Computed values

Cs2U2SnTe6 (C2/m) by HSE06 hybrid DFT → theoretical VBM–CBM gap 1.51 eV
Mg6IrCu5 (Cmmm, No. 65) by r2SCAN meta-GGA → theoretical VBM–CBM gap 0.00 eV
RbSmO2 (R-3m, No. 166) by GW (G0W0 from r²SCAN) (remark: 4f levels left out) → theoretical VBM–CBM gap 5.71 eV
BaCuScTe2Se (Cmcm) by r²SCAN+rVV10 → theoretical VBM–CBM gap 0.52 eV
SrCuO2I (Cmcm, No. 63) by HSE06 hybrid DFT → theoretical VBM–CBM gap 0.96 eV
vacancy-ordered double perovskite rubidium hexabromostannate (Fm-3m, No. 225) by GW (G0W0 from r²SCAN) → theoretical VBM–CBM gap 3.51 eV
Na4BaCu3F12 (Im-3, No. 204) by r2SCAN meta-GGA → theoretical VBM–CBM gap 2.58 eV
BaZr(BO3)2 (barium zirconium borate) (R-3, No. 148) by HSE06 hybrid DFT → theoretical VBM–CBM gap 6.06 eV
SnS2 (P63/mmc) by HSE06 hybrid DFT → theoretical VBM–CBM gap 2.25 eV [expt.: SnS2 (hexagonal, P-3m1): band gap 2.3 eV]
IBrCl (P1, No. 1) by HSE06 hybrid DFT → theoretical VBM–CBM gap 2.40 eV
C13H10ClNO3S (P-1, No. 2) by r²SCAN+rVV10 → theoretical VBM–CBM gap 3.80 eV
K3Ca(PO4)2 (C2/m) by HSE06 hybrid DFT → theoretical VBM–CBM gap 1.58 eV
Ag2MgSiTe4 (I-42m) by HSE06 hybrid DFT → theoretical VBM–CBM gap 1.43 eV
Th3PN6 (Cmc21) by HSE06 hybrid DFT → theoretical VBM–CBM gap 0.00 eV
RbCuBr2F (P21/m, No. 11) by r²SCAN+U+rVV10 → theoretical VBM–CBM gap 1.13 eV
BaSrRhAs (Amm2) by HSE06 hybrid DFT → theoretical VBM–CBM gap 0.13 eV
NaTlIrF6 (P-31c, No. 163) by HSE06 hybrid DFT → theoretical VBM–CBM gap 1.91 eV
Ba2HfSe2S2 (I4/mmm, No. 139) by HSE06 hybrid DFT → theoretical VBM–CBM gap 1.40 eV
KRhPu2S4 (Cmcm, No. 63) by HSE06 hybrid DFT → theoretical VBM–CBM gap 0.00 eV
NiGaAm3S7 (P63, No. 173) by r2SCAN meta-GGA → theoretical VBM–CBM gap 0.13 eV
ordered Mg0.5Cd0.5S (P-4m2, No. 115) by GW (G0W0 from r²SCAN) → theoretical VBM–CBM gap 3.75 eV
AgC6F5 (pentafluorophenylsilver) (Cmcm, No. 63) by GW (G0W0 from r²SCAN) → theoretical VBM–CBM gap 4.82 eV
La3B2N5 (P21/c) by HSE06 hybrid DFT → theoretical VBM–CBM gap 2.01 eV
Ba5Cu2S6 (Pbam) by HSE06 hybrid DFT → theoretical VBM–CBM gap 1.96 eV
Pd2Te3 (R-3) by HSE06 hybrid DFT → theoretical VBM–CBM gap 0.00 eV
Li2V2O3(PO4)2 (P21212, No. 18) by HSE06 hybrid DFT → theoretical VBM–CBM gap 3.32 eV
Ti4GeTe8 (R3m) by HSE06 hybrid DFT → theoretical VBM–CBM gap 0.00 eV
Na2Sr2US6 (C2/m, No. 12) by r²SCAN+rVV10 → theoretical VBM–CBM gap 1.16 eV
Ba4SiTeI2 (P2/m) by HSE06 hybrid DFT → theoretical VBM–CBM gap 0.33 eV
Rb2VO(P2O7) (P212121, No. 19) by HSE06 hybrid DFT → theoretical VBM–CBM gap 4.37 eV
Ba10N5Cl4F (R-3m, No. 166) by HSE06 hybrid DFT → theoretical VBM–CBM gap 1.86 eV
NaBaIrF6 (P312, No. 149) by HSE06 hybrid DFT → theoretical VBM–CBM gap 4.73 eV